First-principles data

crystal  case  functional  remark  ⁷⁵As isotropic hyperfine coupling constant a_iso [MHz]  axial hyperfine interaction parameter b for ⁷⁵As (where A∥ = a + 2b) [MHz]
cubic GaAs  silicon–vacancy complex (SiAs–VGa), charge -1, spin 1/2, about Cs symmetry, nucleus: As with 4 Ga at 2.45 to 2.47 Å, 4.0 Å from the atom with the most spin  PBEsol on HSE06 geometries  this charge is never the stable one; not a gapped ground state in this method; the isotropic part lacks core polarization; in a test radical the isotropic part was over 25% off the all-electron value  23.7  8.74